Simulation summary

LDA+U predicts that a bromine atom occupying a chlorine lattice site (next to 1 V) in K2VCl3F (Immm, #71) (1 out of 15) (remark: not the ground state) has a net spin moment of the cell of 15 μB and a largest spin moment on one atom of 2.748 μB.

optB88-vdW predicts that a cadmium atom occupying a gold lattice site in Ba3Au2Zn2As4 (P-3m1, #164) (1 out of 6) (remark: doubtful) has a net spin moment of the cell of 0.163 μB and a largest spin moment on one atom of 0.006 μB.

vdW-DF gives Pt substituting for Cd in CdCN2 (R-3m) (1 in 16) a net spin moment of the cell of 2 μB and a largest spin moment on one atom of 1.117 μB.

PBEsol gives O substituting for F in SrCuF4 (I4/mcm) (1 in 16) a net spin moment of the cell of 3 μB and a largest spin moment on one atom of 0.818 μB.